compound & space group & case & theory & largest atomic spin magnetic moment [μB] & strain energy Es [meV per atom] & mean biaxial stress (tension positive) [GPa] \\
\hline
Sn2MnSe3S3 & Cm & +1.5% biaxial strain in the (001) plane, other dimensions held & rVV10 & 3.014 & 3.070 & 1.328 \\